calcium azide (No. 68)
functional: r2SCAN
density: 2.20 g/cm³
energy above competing phases: 138 meV/atom
cohesive energy: 4.55 eV/atom
experimental value: Ca(N3)2 (Fddd): density 2.2 g/cm³

Ba3Bi4I2 (I4/mmm)
functional: r2SCAN+rVV10
density: 7.05 g/cm³
energy above competing phases: 37 meV/atom
cohesive energy: 3.41 eV/atom
states at Fermi level: 0.31 per eV per atom